Task: estimate the r²SCAN result for ZrMnFe (Imma, #74).
Answer: shear modulus μ 64 GPa and Young's modulus of elasticity 151 GPa

Task: estimate the r²SCAN result for Ca6Mg21Si2 (R3m, #160).
Answer: crystallographic density Dx 1.82 g/cm3, formation energy with respect to competing phases 83 meV/atom, cohesive energy of the solid 2.07 eV per atom and N(EF) 0.48 per eV per atom

Q: What does r²SCAN give for the (201) facet of ScAlTiO5 (Pnma, #62) (remark: may be polar)?
A: The E_surf is 1.25 J/m^2.

Q: What does r2SCAN+rVV10 give for CsY30N30 (C2/m, #12)?
A: The crystallographic density Dx is 5.82 g/cm3, the formation energy with respect to competing phases is 88 meV/atom, the cohesive energy of the solid is 6.42 eV per atom and the N(EF) is 0.06 per eV per atom.

Task: estimate the r²SCAN result for Th2Ta2O9 (C2221, #20).
Answer: magnetic moment per atom 0.00 μ_B/atom

Task: estimate the r²SCAN result for Ti2Ta2SiB6 (P-6m2).
Answer: bulk modulus K 258 GPa

Task: estimate the HSE result for Ba3In3Ge2TaO14 (P3, #143).
Answer: mean atomic volume 15.8 Å^3/atom

Task: estimate the r²SCAN result for Pd6InBi11 (C2).
Answer: crystallographic density Dx 10.85 g/cm3, formation energy with respect to competing phases 22 meV/atom, cohesive energy of the solid 3.12 eV per atom and N(EF) 0.41 per eV per atom

Q: What does r2SCAN+rVV10 give for Li4Mg2Bi2Se (P-3m1, #164)?
A: The magnetic moment per atom is 0.00 μ_B/atom.

Task: estimate the r²SCAN result for Ga3BAs4 (Pmn21, #31).
Answer: bulk modulus K 84 GPa

Task: estimate the r²SCAN result for Cu2Cd5GaS8 (P-42m, #111).
Answer: bulk modulus K 66 GPa

Q: What does r²SCAN give for MnPd12Au8In3 (P3m1, #156)?
A: The E_form is -0.30 eV per atom.

Task: estimate the HSE result for VSbO5 (P212121, #19).
Answer: theoretical lowest direct bandgap 3.88 eV and bandgap calculated with spin–orbit coupling (SOC) 3.88 eV

Q: What does r²SCAN give for MgBe2P2 (P-3m1, #164)?
A: The crystallographic density Dx is 2.43 g/cm3, the formation energy with respect to competing phases is -81 meV/atom and the cohesive energy of the solid is 3.79 eV per atom.

Q: What does HSE give for SrHf(BO3)2 (P-31c, #163)?
A: The theoretical lowest direct bandgap is 7.02 eV.

Task: estimate the r2SCAN+rVV10 result for MoTe6O6F30 (P-1, #2).
Answer: bulk modulus K 18 GPa

Task: estimate the r²SCAN result for HgBe4Te5 (C2, #5).
Answer: E_form -0.38 eV per atom

Q: What does r²SCAN give for the point defect V_Al (q = 0) in Sc4AlN3 (Cmcm, #63) (Al-rich chemical potentials)?
A: The formation energy E_f is 1.91 eV.

Task: estimate the r2SCAN, against HSE06's band edges result for interstitial H in ScInTe3 (Pnma).
Answer: defect donor level below the conduction band edge 0.84 eV, acceptor energy level EA measured from the top of the valence band 0.83 eV, deepest defect transition level, from the nearer of the VBM and CBM 0.83 eV and formation energy of H_i⁺ at the VBM 1.04 eV

Q: What does r²SCAN give for MgIr5Ag2 (P2/m, #10)?
A: The E_form is 0.02 eV per atom.

Q: What does the study of adsorption in HSE06+D4 (starting from r2SCAN's structures) give for the (001) surface of HfTaMoPb (C2/m)?
A: The energy of adsorption of hydrogen from D4-corrected HSE06 is 0.64 eV.

Task: estimate the r²SCAN result for the (010) facet of NaLiBa3Ca5B6N12 (Cm, #8).
Answer: E_surf 1.32 J/m^2

Q: What does r²SCAN give for La3CSb (P63/mmc, #194)?
A: The maximum on-site magnetic moment is 0.09 μB, the saturation magnetic polarisation Js is 0.09 T and the abs((N_↑ − N_↓)/(N_↑ + N_↓)) at EF is 2 %.

Task: estimate the GGA-PBEsol result for the (0001) facet of Hf6Sn3C4 (P63/mmc, #194).
Answer: work function Φ 5.00 eV